Relaxed structures from a DFT study of Mo(PF3)2 adsorbed on Mo/Si-terminated tetragonal MoSi2(110)

They can include metastable forms and reference structures, such as a clean host or a free molecule. Learned potentials proposed many of the starting structures, and made any amorphous part.

A slab (F6Mo29P2Si56), relaxed in rev-vdW-DF2 with the first 42 atoms held:
93
Lattice="12.0174 0 0 -6.0044 10.4182 0 0 0 25" pbc="T T F"
Si 10.746 0.245 6
Mo 8.155 0.744 6
Si 5.564 1.243 6
Si 3.021 1.733 6
Mo 0.43 2.232 6
Si 9.857 2.732 6
Si 7.314 3.222 6
Mo 4.723 3.721 6
Si 2.132 4.22 6
Si -0.411 4.71 6
Mo -3.002 5.209 6
Si 6.424 5.708 6
Si 3.881 6.198 6
Mo 1.29 6.697 6
Si -1.301 7.197 6
Si -3.844 7.686 6
Mo 5.583 8.186 6
Si 2.992 8.685 6
Si 0.449 9.175 6
Mo -2.142 9.674 6
Si -4.733 10.173 6
Mo 0 0 8.274
Si 9.426 0.499 8.274
Si 6.884 0.989 8.274
Mo 4.293 1.488 8.274
Si 1.702 1.988 8.274
Si -0.841 2.477 8.274
Mo 8.585 2.977 8.274
Si 5.994 3.476 8.274
Si 3.451 3.966 8.274
Mo 0.86 4.465 8.274
Si -1.731 4.964 8.274
Si 7.744 5.454 8.274
Mo 5.153 5.953 8.274
Si 2.562 6.452 8.274
Si 0.019 6.942 8.274
Mo -2.572 7.441 8.274
Si 6.854 7.941 8.274
Si 4.312 8.431 8.274
Mo 1.721 8.93 8.274
Si -0.871 9.429 8.274
Si -3.413 9.919 8.274
Mo 8.152 0.746 10.513
Mo 0.431 2.24 10.502
Mo 4.724 3.705 10.508
Mo 9.013 5.211 10.514
Si 6.424 5.7 10.536
Mo 5.586 8.177 10.541
Mo -2.144 9.668 10.517
Si 10.749 0.274 10.551
Si 5.564 1.235 10.558
Si 3.016 1.723 10.561
Si 9.854 2.745 10.562
Si 7.303 3.22 10.566
Si 2.135 4.218 10.561
Si -0.415 4.711 10.563
Si 3.865 6.189 10.615
Mo 1.291 6.701 10.554
Si -1.305 7.196 10.582
Si -3.856 7.687 10.584
Si 2.973 8.673 10.557
Si 0.451 9.176 10.584
Si -4.727 10.174 10.563
Mo 0.024 0.07 12.705
Mo 4.295 1.465 12.711
Mo 8.566 2.999 12.711
Mo 0.848 4.446 12.706
Mo -2.605 7.436 12.728
Si 4.295 8.747 12.684
Si 9.385 0.603 12.844
Si 6.884 0.977 12.806
Si 1.696 2.016 12.806
Si -0.835 2.494 12.807
Si 5.962 3.474 12.83
Si 3.452 3.904 12.804
Si -1.76 4.971 12.823
Si 7.723 5.453 12.784
Mo 5.11 5.893 12.78
Mo 1.766 8.954 12.767
Si -0.891 9.421 12.807
Si -3.416 9.897 12.827
Si 0.025 6.931 12.857
Si 6.747 7.964 12.959
Si 2.471 6.328 13.08
Mo 4.143 7.331 14.621
F 6.945 5.639 15.868
F 0.903 7.81 15.887
P 2.297 7.05 16.048
P 5.393 5.941 16.051
F 4.907 4.448 16.277
F 1.677 5.607 16.292
F 5.497 6.316 17.599
F 2.522 7.417 17.578

A slab (F6Mo29P2Si56), relaxed in rev-vdW-DF2 with the first 42 atoms held:
93
Lattice="12.0174 0 0 -6.0044 10.4182 0 0 0 25" pbc="T T F"
Si 10.746 0.245 6
Mo 8.155 0.744 6
Si 5.564 1.243 6
Si 3.021 1.733 6
Mo 0.43 2.232 6
Si 9.857 2.732 6
Si 7.314 3.222 6
Mo 4.723 3.721 6
Si 2.132 4.22 6
Si -0.411 4.71 6
Mo -3.002 5.209 6
Si 6.424 5.708 6
Si 3.881 6.198 6
Mo 1.29 6.697 6
Si -1.301 7.197 6
Si -3.844 7.686 6
Mo 5.583 8.186 6
Si 2.992 8.685 6
Si 0.449 9.175 6
Mo -2.142 9.674 6
Si -4.733 10.173 6
Mo 0 0 8.274
Si 9.426 0.499 8.274
Si 6.884 0.989 8.274
Mo 4.293 1.488 8.274
Si 1.702 1.988 8.274
Si -0.841 2.477 8.274
Mo 8.585 2.977 8.274
Si 5.994 3.476 8.274
Si 3.451 3.966 8.274
Mo 0.86 4.465 8.274
Si -1.731 4.964 8.274
Si 7.744 5.454 8.274
Mo 5.153 5.953 8.274
Si 2.562 6.452 8.274
Si 0.019 6.942 8.274
Mo -2.572 7.441 8.274
Si 6.854 7.941 8.274
Si 4.312 8.431 8.274
Mo 1.721 8.93 8.274
Si -0.871 9.429 8.274
Si -3.413 9.919 8.274
Mo 8.15 0.76 10.507
Mo 0.426 2.235 10.516
Mo 4.73 3.728 10.542
Mo -2.999 5.211 10.514
Si 6.428 5.717 10.538
Mo 5.588 8.197 10.509
Mo -2.145 9.656 10.506
Si 10.735 0.258 10.556
Si 5.568 1.236 10.565
Si 3.017 1.702 10.555
Si 9.848 2.737 10.567
Si 7.299 3.232 10.582
Si 2.12 4.238 10.556
Si -0.408 4.704 10.585
Si 3.868 6.214 10.612
Mo 1.294 6.694 10.551
Si -1.294 7.19 10.569
Si -3.85 7.686 10.571
Si 2.991 8.694 10.563
Si 0.449 9.18 10.561
Si -4.737 10.168 10.559
Mo 11.993 0.004 12.701
Mo 4.299 1.403 12.716
Mo 8.568 3.014 12.721
Si 3.322 3.667 12.679
Mo -2.58 7.42 12.714
Mo 1.713 8.974 12.713
Si 9.385 0.526 12.814
Si 6.897 1.039 12.824
Si -0.849 2.5 12.811
Mo 0.9 4.42 12.767
Si -1.743 4.967 12.811
Si 7.727 5.479 12.786
Mo 5.132 6.029 12.777
Si 6.82 7.957 12.837
Si 4.317 8.485 12.805
Si -0.887 9.368 12.803
Si -3.403 9.887 12.806
Si 1.63 1.901 12.85
Si 0.049 6.936 12.852
Si 5.882 3.499 12.966
Si 2.529 6.613 13.09
Mo 3.704 5.039 14.615
F 6.929 5.576 15.866
F 0.512 5.791 15.884
P 5.375 5.872 16.047
P 2.089 5.964 16.051
F 5.48 7.44 16.27
F 2.06 7.529 16.327
F 2.157 5.507 17.572
F 5.329 5.489 17.594

A slab (F6Mo29P2Si56), relaxed in rev-vdW-DF2 with the first 42 atoms held:
93
Lattice="12.0174 0 0 -6.0044 10.4182 0 0 0 25" pbc="T T F"
Si 10.746 0.245 6
Mo 8.155 0.744 6
Si 5.564 1.243 6
Si 3.021 1.733 6
Mo 0.43 2.232 6
Si 9.857 2.732 6
Si 7.314 3.222 6
Mo 4.723 3.721 6
Si 2.132 4.22 6
Si -0.411 4.71 6
Mo -3.002 5.209 6
Si 6.424 5.708 6
Si 3.881 6.198 6
Mo 1.29 6.697 6
Si -1.301 7.197 6
Si -3.844 7.686 6
Mo 5.583 8.186 6
Si 2.992 8.685 6
Si 0.449 9.175 6
Mo -2.142 9.674 6
Si -4.733 10.173 6
Mo 0 0 8.274
Si 9.426 0.499 8.274
Si 6.884 0.989 8.274
Mo 4.293 1.488 8.274
Si 1.702 1.988 8.274
Si -0.841 2.477 8.274
Mo 8.585 2.977 8.274
Si 5.994 3.476 8.274
Si 3.451 3.966 8.274
Mo 0.86 4.465 8.274
Si -1.731 4.964 8.274
Si 7.744 5.454 8.274
Mo 5.153 5.953 8.274
Si 2.562 6.452 8.274
Si 0.019 6.942 8.274
Mo -2.572 7.441 8.274
Si 6.854 7.941 8.274
Si 4.312 8.431 8.274
Mo 1.721 8.93 8.274
Si -0.871 9.429 8.274
Si -3.413 9.919 8.274
Mo 8.154 0.745 10.526
Mo 0.43 2.232 10.514
Mo 4.713 3.716 10.526
Mo -3.001 5.208 10.544
Mo 1.301 6.702 10.51
Mo 5.585 8.184 10.516
Mo -2.142 9.669 10.501
Si 10.745 0.243 10.568
Si 5.563 1.232 10.573
Si 3.007 1.723 10.555
Si 9.865 2.73 10.551
Si 7.316 3.225 10.591
Si 2.133 4.221 10.567
Si -0.407 4.715 10.56
Si 6.437 5.701 10.62
Si 3.89 6.195 10.576
Si -1.287 7.201 10.555
Si -3.84 7.687 10.561
Si 2.996 8.687 10.563
Si 0.451 9.174 10.569
Si -4.734 10.174 10.565
Mo 4.238 1.433 12.707
Mo 0.86 4.483 12.712
Mo -2.534 7.468 12.697
Mo 1.74 8.945 12.722
Mo 6.005 10.411 12.721
Si 9.418 0.532 12.811
Si 1.659 1.999 12.829
Si -0.819 2.472 12.822
Mo 8.606 2.996 12.769
Si 5.756 3.388 12.805
Si -1.704 4.996 12.826
Mo 5.162 5.942 12.763
Si 2.553 6.473 12.808
Si 0.054 6.949 12.815
Si 6.836 7.952 12.807
Si 4.329 8.4 12.806
Si -0.885 9.454 12.808
Si -3.413 9.879 12.808
Si 6.898 0.974 12.877
Si 3.388 3.943 12.873
Si 7.844 5.618 13.021
Mo 7.187 3.946 14.649
F 6.383 7.121 15.838
F 9.31 1.491 15.972
P 8.837 3.008 16.047
F -1.744 3.684 16.089
P 7.26 5.808 16.063
F -3.375 6.568 16.275
F 8.608 3.006 17.626
F 6.912 5.62 17.602

A slab (F6Mo29P2Si56), relaxed in rev-vdW-DF2 with the first 42 atoms held:
93
Lattice="12.0174 0 0 -6.0044 10.4182 0 0 0 25" pbc="T T F"
Si 10.746 0.245 6
Mo 8.155 0.744 6
Si 5.564 1.243 6
Si 3.021 1.733 6
Mo 0.43 2.232 6
Si 9.857 2.732 6
Si 7.314 3.222 6
Mo 4.723 3.721 6
Si 2.132 4.22 6
Si -0.411 4.71 6
Mo -3.002 5.209 6
Si 6.424 5.708 6
Si 3.881 6.198 6
Mo 1.29 6.697 6
Si -1.301 7.197 6
Si -3.844 7.686 6
Mo 5.583 8.186 6
Si 2.992 8.685 6
Si 0.449 9.175 6
Mo -2.142 9.674 6
Si -4.733 10.173 6
Mo 0 0 8.274
Si 9.426 0.499 8.274
Si 6.884 0.989 8.274
Mo 4.293 1.488 8.274
Si 1.702 1.988 8.274
Si -0.841 2.477 8.274
Mo 8.585 2.977 8.274
Si 5.994 3.476 8.274
Si 3.451 3.966 8.274
Mo 0.86 4.465 8.274
Si -1.731 4.964 8.274
Si 7.744 5.454 8.274
Mo 5.153 5.953 8.274
Si 2.562 6.452 8.274
Si 0.019 6.942 8.274
Mo -2.572 7.441 8.274
Si 6.854 7.941 8.274
Si 4.312 8.431 8.274
Mo 1.721 8.93 8.274
Si -0.871 9.429 8.274
Si -3.413 9.919 8.274
Mo 8.156 0.748 10.519
Mo 0.432 2.227 10.511
Si -0.412 4.701 10.549
Mo -3.004 5.212 10.514
Mo 1.286 6.698 10.539
Mo 5.582 8.186 10.513
Mo -2.144 9.659 10.5
Si 10.75 0.253 10.565
Si 5.569 1.233 10.565
Si 3.022 1.725 10.564
Si 9.863 2.735 10.562
Si 7.311 3.226 10.57
Mo 4.722 3.72 10.554
Si 2.143 4.214 10.604
Si 6.419 5.708 10.585
Si 3.883 6.187 10.582
Si -1.303 7.192 10.557
Si -3.849 7.684 10.56
Si 2.989 8.705 10.563
Si 0.44 9.184 10.564
Si -4.73 10.167 10.56
Mo 0.017 0.013 12.716
Mo 4.304 1.421 12.71
Mo 8.609 2.999 12.711
Mo -2.58 7.423 12.708
Mo 1.702 8.987 12.736
Si 9.401 0.528 12.822
Si 6.923 1.055 12.831
Si 1.696 1.958 12.815
Si -0.795 2.492 12.819
Mo 0.879 4.482 12.779
Si -1.729 4.957 12.813
Si 7.762 5.459 12.821
Mo 5.127 5.987 12.763
Si 2.613 6.666 12.781
Si 0.006 6.946 12.82
Si 6.837 7.919 12.817
Si 4.378 8.482 12.796
Si -0.905 9.385 12.813
Si -3.38 9.901 12.806
Si 6.016 3.473 12.881
Si 3.596 3.804 12.997
Mo 2.431 5.209 14.661
F 1.885 8.562 15.186
P 2.672 7.227 15.793
F -0.344 3.436 15.961
P 0.567 4.74 16.028
F 4.057 8.005 15.955
F -0.61 5.802 16.114
F 2.15 7.484 17.273
F 0.846 4.624 17.594

A slab (F6Mo29P2Si56), relaxed in rev-vdW-DF2 with the first 42 atoms held:
93
Lattice="12.0174 0 0 -6.0044 10.4182 0 0 0 25" pbc="T T F"
Si 10.746 0.245 6
Mo 8.155 0.744 6
Si 5.564 1.243 6
Si 3.021 1.733 6
Mo 0.43 2.232 6
Si 9.857 2.732 6
Si 7.314 3.222 6
Mo 4.723 3.721 6
Si 2.132 4.22 6
Si -0.411 4.71 6
Mo -3.002 5.209 6
Si 6.424 5.708 6
Si 3.881 6.198 6
Mo 1.29 6.697 6
Si -1.301 7.197 6
Si -3.844 7.686 6
Mo 5.583 8.186 6
Si 2.992 8.685 6
Si 0.449 9.175 6
Mo -2.142 9.674 6
Si -4.733 10.173 6
Mo 0 0 8.274
Si 9.426 0.499 8.274
Si 6.884 0.989 8.274
Mo 4.293 1.488 8.274
Si 1.702 1.988 8.274
Si -0.841 2.477 8.274
Mo 8.585 2.977 8.274
Si 5.994 3.476 8.274
Si 3.451 3.966 8.274
Mo 0.86 4.465 8.274
Si -1.731 4.964 8.274
Si 7.744 5.454 8.274
Mo 5.153 5.953 8.274
Si 2.562 6.452 8.274
Si 0.019 6.942 8.274
Mo -2.572 7.441 8.274
Si 6.854 7.941 8.274
Si 4.312 8.431 8.274
Mo 1.721 8.93 8.274
Si -0.871 9.429 8.274
Si -3.413 9.919 8.274
Mo 8.152 0.753 10.542
Si 7.314 3.23 10.536
Mo 4.725 3.719 10.514
Mo -3.004 5.225 10.508
Mo 1.29 6.69 10.502
Mo 5.586 8.184 10.513
Mo -2.14 9.68 10.517
Si 10.765 0.257 10.557
Si 5.577 1.243 10.583
Si 3.025 1.734 10.582
Mo 0.429 2.229 10.554
Si 9.873 2.741 10.615
Si 2.136 4.219 10.563
Si -0.414 4.712 10.561
Si 6.435 5.71 10.566
Si 3.884 6.185 10.562
Si -1.296 7.207 10.561
Si -3.843 7.694 10.558
Si 2.989 8.656 10.551
Si 0.443 9.174 10.563
Si -4.735 10.172 10.584
Si 9.443 0.183 12.684
Mo 4.326 1.493 12.728
Mo 0.872 4.484 12.706
Mo 5.171 5.931 12.711
Mo -2.575 7.465 12.711
Mo 1.696 8.86 12.705
Mo 8.628 3.036 12.781
Si 6.015 3.477 12.784
Si 3.48 3.959 12.823
Si -1.732 5.025 12.804
Si 7.776 5.456 12.83
Si 2.556 6.435 12.807
Si 0.025 6.914 12.806
Si 6.854 7.953 12.807
Si 4.353 8.327 12.844
Si -0.868 9.45 12.827
Si -3.393 9.927 12.808
Mo 5.968 10.395 12.767
Si 1.695 1.998 12.858
Si 6.99 0.965 12.958
Si -0.751 2.601 13.078
Mo 9.595 1.601 14.621
F 0.818 1.143 15.895
F 6.783 3.28 15.864
P -0.58 1.897 16.049
P 8.336 2.984 16.05
F 0.032 3.346 16.283
F 8.815 4.479 16.28
F -0.805 1.541 17.582
F 8.23 2.605 17.596

A slab (F6Mo29P2Si56), relaxed in rev-vdW-DF2 with the first 42 atoms held:
93
Lattice="12.0174 0 0 -6.0044 10.4182 0 0 0 25" pbc="T T F"
Si 10.746 0.245 6
Mo 8.155 0.744 6
Si 5.564 1.243 6
Si 3.021 1.733 6
Mo 0.43 2.232 6
Si 9.857 2.732 6
Si 7.314 3.222 6
Mo 4.723 3.721 6
Si 2.132 4.22 6
Si -0.411 4.71 6
Mo -3.002 5.209 6
Si 6.424 5.708 6
Si 3.881 6.198 6
Mo 1.29 6.697 6
Si -1.301 7.197 6
Si -3.844 7.686 6
Mo 5.583 8.186 6
Si 2.992 8.685 6
Si 0.449 9.175 6
Mo -2.142 9.674 6
Si -4.733 10.173 6
Mo 0 0 8.274
Si 9.426 0.499 8.274
Si 6.884 0.989 8.274
Mo 4.293 1.488 8.274
Si 1.702 1.988 8.274
Si -0.841 2.477 8.274
Mo 8.585 2.977 8.274
Si 5.994 3.476 8.274
Si 3.451 3.966 8.274
Mo 0.86 4.465 8.274
Si -1.731 4.964 8.274
Si 7.744 5.454 8.274
Mo 5.153 5.953 8.274
Si 2.562 6.452 8.274
Si 0.019 6.942 8.274
Mo -2.572 7.441 8.274
Si 6.854 7.941 8.274
Si 4.312 8.431 8.274
Mo 1.721 8.93 8.274
Si -0.871 9.429 8.274
Si -3.413 9.919 8.274
Si 10.745 0.236 10.537
Mo 8.161 0.743 10.518
Mo 0.422 2.249 10.549
Mo 4.73 3.719 10.511
Si 2.156 4.239 10.541
Si -0.434 4.72 10.539
Mo 9.012 5.191 10.498
Mo 1.292 6.692 10.53
Mo 5.58 8.176 10.511
Mo -2.133 9.671 10.531
Si 5.561 1.241 10.588
Si 3.035 1.707 10.568
Si 9.861 2.723 10.572
Si 7.314 3.213 10.563
Si 6.432 5.699 10.554
Si 3.885 6.205 10.568
Si -1.3 7.19 10.569
Si -3.838 7.69 10.566
Si 3.002 8.686 10.576
Si 0.445 9.176 10.566
Si -4.71 10.163 10.622
Si 1.805 2.229 12.699
Mo 8.592 2.95 12.714
Mo 5.174 5.951 12.704
Mo -2.575 7.38 12.713
Mo 1.726 8.945 12.713
Si 9.441 0.475 12.816
Si 6.896 0.985 12.813
Mo 4.259 1.527 12.765
Si 5.989 3.444 12.805
Si 3.525 4.03 12.849
Mo 0.848 4.528 12.763
Si -1.766 4.941 12.813
Si 7.761 5.425 12.796
Si 2.56 6.505 12.831
Si 0.037 6.992 12.83
Si 6.855 7.895 12.793
Si -0.889 9.443 12.849
Mo -5.954 10.415 12.793
Si -0.821 2.466 12.889
Si 4.37 8.428 12.853
Si -3.284 9.67 13.368
Mo 1.477 0.854 14.603
P 0.879 4.4 15.077
F 1.404 3.006 15.821
F 10.354 0.358 16.044
F -0.442 4.491 15.96
F 1.767 5.343 15.996
F 5.614 8.747 16.108
P 5.87 10.311 16.058
F 0.086 0.064 17.63
